Computed values

[r²SCAN with HSE06 band edges] Pt3Tl/amorphous HfO2 interface (remark: a learned potential made the glass; doubtful): hole barrier height = 3.24 eV